First-principles data

1. dried amorphous SiO2, with strained, exposed Si and 1.4 free OH per nm², reaction O-H* + Si2Cl6 → O-Si(SiCl3)Cl2* + HCl (first ligand exchange; SiCl3 = trichlorosilyl), lateral cell size 1.45 nm²: transition-state theory on rev-vdW-DF2//r²SCAN+rVV10 (remark: r2SCAN+rVV10 missed its lab check on barriers; one patch of a glass that a learned potential made) log10 of the rate of crossing the barrier in s⁻¹ (from the gas at 1 Torr, per free site, 100 °C) -3.5, log10 of the rate of crossing the barrier in s⁻¹ (from the gas at 1 Torr, per free site, 200 °C) -3.0, log10 of the rate of crossing the barrier in s⁻¹ (from the gas at 1 Torr, per free site, 300 °C) -2.7, log10 of the rate of crossing the barrier in s⁻¹ (from the gas at 1 Torr, per free site, 400 °C) -2.4